Crystal; Symmetry; Case; Method; N(E) within ~0.4 eV of E_F [states/eV per atom]
Y₅Si₃; No. 193; Ir substituting for Si, 1 in 12; GGA-PBEsol; 0.719
AlGa₄Au₃Ca₂; No. 115; neutral Ca vacancy, 30-atom cell; BEEF-vdW; 0.438